Calculated properties

According to DFT-LDA, a film, in (110) orientation, of LaIn (≈14 Å thick, In → Cd substitution at the outermost In sites) has an average DOS within approximately ±0.2 eV of the Fermi level of 1.067 states/eV per atom. According to WC, Ba2In5Al2Ga in P-4m2 (remark: doubtful: it includes the strain energy of another functional's geometry) has a formation enthalpy of -0.4 eV/atom. At the rev-vdW-DF2 level, neutral interstitial hydrogen (H_i) in V6IrAl in Pm-3 (simulation box of 32 atoms) shows an average DOS within approximately ±0.4 eV of the Fermi level of 0.949 states/eV per atom. At the HSE06 hybrid DFT level, Ti substituting for Sb in KB2SbO6 in R-3 (1 in 4) shows a calculated width of the largest electronic gap close to E_F of 4.239 eV, a calculated gap between the highest occupied and lowest unoccupied levels of 0.485 eV, a cell spin magnetic moment of 1 Bohr magnetons and a largest local magnetic moment (spin contribution) of 0.111 Bohr magnetons.